Task: estimate the TM result for tetragonal YCu4Zn2 (space group I4/mmm).
Answer: density of states within about 0.2 eV of the Fermi level 0.477 states/eV per atom